Simulation summary

At the DFT-PBEsol level, the band of the bend of OH bonded to Si (mixed with the Si-O stretch of OH bonded to Si; motion of the slab's own bonds; one mode per cell) at the reacting site before the step O-H* + Hf(MeCp)2Me(OMe) → O-Hf(MeCp)2(OMe)* + CH4 on α-cristobalite SiO2(101) with 4.9 single silanols per nm² (1.6 nm² cell) (remark: not checked against measurements; rough, from few k-points) shows an infrared intensity per cell, sum of the two in-plane polarizations of 110 km/mol.